First-principles data

With PBEsol, we obtain for the SnSi2CGe2(100) surface (Imm2) (slab thickness = 3.6 Å) a specific surface energy of 0.73 J/m². Calculations on the HfNiGeSi(010) surface (P2_1/m) (slab thickness = 5.5 Å) with PET-OMat-S (machine-learned potential) yield a specific surface energy of 1.49 J/m². Calculations on the 2H-gallium(III) phosphide(11-20) surface (slab thickness = 9.7 Å) with SevenNet-l3i5 (machine-learned potential) yield a specific surface energy of 0.62 J/m². Measurements on GaP (F-43m) find a surface energy of 0.94 J/m² ((110) face, fracture energy, fracture experiments). With PET-OMat-S (machine-learned potential), we obtain for the (100) surface of NbAs (I41md) (8.6 Å film) a specific surface energy of 2.19 J/m². With MACE-MPA-0 (machine-learned potential), we obtain for the (010) surface of CoNiAlAs (Pmc21) (11.4 Å film) a specific surface energy of 1.77 J/m². With r2SCAN, we obtain for the (001) surface of HfSe2 (P21/c) (9.9 Å film) a specific surface energy of 0.67 J/m². Calculations on the (10-10) surface of W2AlN (P63/mmc) (12.3 Å film) with r2SCAN (remark: doubtful: it includes the strain energy of another functional's geometry) yield a specific surface energy of 2.59 J/m². With MACE-MPA-0 (machine-learned potential), we obtain for the Al5P3As2(100) surface (Imm2) (slab thickness = 7.9 Å) a specific surface energy of 0.74 J/m². With AM05, we obtain for the ε-tantalum mononitride(10-10) surface (P-62m) (slab thickness = 7.5 Å) (remark: doubtful: it includes the strain energy of another functional's geometry) a specific surface energy of 3.11 J/m². Calculations on the (11-20) surface of MgZn2O3 (P3m1) (6.5 Å film) with MACE-MPA-0 (machine-learned potential) yield a specific surface energy of 1.07 J/m². With PBE, we obtain for the (110) face of bismuth tantalate (BiTaO4) (I4_1/amd) (slab thickness = 8.0 Å) a specific surface energy of 0.57 J/m². With rev-vdW-DF2, we obtain for the Ta2Mo2AsP3(010) surface (Cm) (slab thickness = 8.3 Å) (remark: doubtful: it includes the strain energy of another functional's geometry) a specific surface energy of 2.60 J/m². Calculations on the (10-10) surface of TiTaC2 (R-3m) (5.4 Å film) with PBEsol yield a specific surface energy of 4.20 J/m². Calculations on the (10-10) face of molybdenum monocarbide (MoC) (P6_3/mmc) (slab thickness = 12.6 Å) with PBE yield a specific surface energy of 2.15 J/m². With MS2, we obtain for the (101) surface of CsK (P4/mmm) (11.7 Å film) a specific surface energy of 0.09 J/m². With LDA, we obtain for the KNaI2(11-20) surface (R-3m) (slab thickness = 4.7 Å) a specific surface energy of 0.27 J/m².